Simulation summary

| Compound | Space group | Case | Functional | Remark | Phonon frequency at 50% thermal conductivity accumulation [THz] | Phonon mean free path at 50% cumulative thermal conductivity [nm] |
|---|---|---|---|---|---|---|
| β-Ga2O3 | C2/m | interstitial N, neutral, 1 unpaired electron, 1e20 defects/cm³, 300 K, relaxation-time approximation | PBEsol (partly with r2SCAN force constants) + T-matrix and Boltzmann transport | the same calculation in r2SCAN missed its lab check; leaves out scattering by the defect's spin or reorientation | 2.1 | 78 |
| cassiterite (tin dioxide) | - | As incorporated on the O sublattice, charge state +3, off-site As (interstitial–vacancy-like), free-carrier scattering neglected, defect concentration 1×10²⁰ cm⁻³, 300 K, RTA | PBEsol (partly with r2SCAN force constants) + T-matrix and Boltzmann transport | the same calculation in r2SCAN missed its lab check on dopants that give free carriers; the defect's scattering is probably a little low | 2.6 | 24 |
| zinc selenide | - | Ge incorporated on the Zn sublattice, +2 charge state, 1 × 10²⁰ defects per cm³, at 300 K within the relaxation time approximation, excluding scattering by free carriers | r2SCAN + T-matrix and Boltzmann transport | this method missed its lab check on dopants that give free carriers; the defect's scattering is probably a little low; the change in the bonds probably reaches beyond the atoms calculated | 1.3 | 150 |